{"compound": "substitutional Nb_Si in the a-SiO2-based stack between Mo(110) electrodes, O excess 1.8 nm⁻²", "system": "2.6 Å from the outermost electrode plane at interface 1, site bonded to 4 O, 8.9×10¹³ cm⁻²", "method": "PBEsol", "remark": "one site in one model; includes a wider rearrangement of the stack; not checked against measurements", "formation energy at the electrode's Fermi level (against bcc Nb and Si) [eV]": 0.25}